We ran HSE06 on substitutional N on the O site (next to 3 Cd and 1 Zn) in ordered Cd₀.₅Zn₀.₅O (R3m, no. 160) (1 in every 16 substituted) (remark: doubtful: the moment doesn't fit the electron count, so bands are partly filled on this k-mesh) and found that its calculated widest gap near the Fermi level is 0.379 eV, its calculated gap between filled and empty levels is 0.000 eV, its net spin moment of the cell is 1.25 μB and its largest spin moment on one atom is 0.779 μB.